Calculations on the aqueous cleavage of the Si-N bond of Si(NHSiH3)2(NH2)-NH2 (a cluster model of silicon nitride) by HF with H3O⁺ (3 further explicit waters, etchant at 1 mol/L, its parts already together, associative path) with PBE0-D3(BJ)/SMD//B3LYP-D4 (remark: this method missed its lab check; no saddle was found, so a constrained structure stands in for it) yield a Gibbs energy of the third transition state relative to the separated reactants (Si-N breaks, 25 °C) of -55.0 kJ/mol.
With ωB97M-V/SMD//B3LYP-D4, we obtain for the cleavage of the Si–H bond in the Si(GeH$_{3}$)$_{2}$(SiH$_{3}$)–H cluster model of SiGe by OH⁻ in aqueous solution (3 further explicit waters, etchant at 1 mol/L, associative path) (remark: this method missed its lab check; in ωB97M-V/SMD it lies below a neighboring minimum, so is no barrier from that side) a Gibbs energy of the third transition state relative to the separated reactants (H transfer, 25 °C) of 58.8 kJ/mol.